## monoclinic Ag2P3 (No. 12)
r2SCAN meta-GGA results
crystal density: 5.24 g/cc
energy above the convex hull of competing phases: 14 meV/atom
cohesive energy (E_coh): 3.21 eV atom⁻¹
expt.: Ag2P3 (phase not stated): density = 4.63 g/cm³ (293 K)

## tetragonal Zr3P (No. 86)
r2SCAN meta-GGA results
crystal density: 6.41 g/cc
energy above the convex hull of competing phases: -49 meV/atom
cohesive energy (E_coh): 6.06 eV atom⁻¹
density of states at the Fermi level: 0.72 per eV per atom

## tetragonal RbAg2Te2 (No. 139)
r²SCAN+rVV10 results
crystal density: 6.17 g/cc
energy above the convex hull of competing phases: 29 meV/atom
cohesive energy (E_coh): 2.91 eV atom⁻¹
density of states at the Fermi level: 0.41 per eV per atom

## rhombohedral Eu2AsCl (No. 166)
r2SCAN meta-GGA results
crystal density: 6.04 g/cc
energy above the convex hull of competing phases: 7 meV/atom
cohesive energy (E_coh): 4.07 eV atom⁻¹